* Ti2V13W12 in Cm, #8, large pair separation: optB86b-vdW near-Fermi-level density of states (DOS, window half-width ≈ 0.4 eV) 1.094 states/eV per atom